Simulation summary

PET-OMat-S (machine-learned potential) run on cesium magnesium tin telluride (Cs2MgSnTe4) (I-42m) finished: bulk modulus = 14 GPa
PET-MAD-S 1.6 (machine-learned potential) run on AlGa4P4Sb (R3m) finished: bulk modulus = 71 GPa
PBEsol run on magnesium mercury oxide (MgHg2O3) (Immm) finished: bulk modulus = 107 GPa
PBEsol run on Hg4AsP7 (P1) finished: bulk modulus = 63 GPa
MACE-MPA-0 (machine-learned potential) run on indium gallium aluminum arsenide (In3GaAlAs5) (Cm) finished: bulk modulus = 58 GPa
PBEsol run on intermetallic Sr2MgIn3 (Cm) finished: bulk modulus = 37 GPa
PBEsol run on ScGaAl2N4 (P3m1) finished: bulk modulus = 179 GPa
rigid-ion Morse (force field) run on barium scandium oxide (Ba3Sc4O9) (R-3) finished: bulk modulus = 130 GPa
PBEsol run on Ta3MoSi2C2 (P3m1) finished: bulk modulus = 241 GPa
SOGGA run on intermetallic BaCuIn3 (Pm-3m) finished: bulk modulus = 46 GPa
PBEsol run on CaLaPdAg (F-43m) finished: bulk modulus = 63 GPa
PBEsol run on intermetallic AgRuAu2 (I-4m2) finished: bulk modulus = 176 GPa
MACE-MPA-0 (machine-learned potential) run on TiTaGe (I4/mmm) finished: bulk modulus = 153 GPa
SevenNet-0 (machine-learned potential) run on sodium ruthenium fluoride (NaRuF6) (P312) finished: bulk modulus = 13 GPa
HSE06 run on intermetallic TiTa2Mo (F-43m) finished: bulk modulus = 198 GPa
PBEsol run on intermetallic NiCu6Zn (P4/mmm) finished: bulk modulus = 168 GPa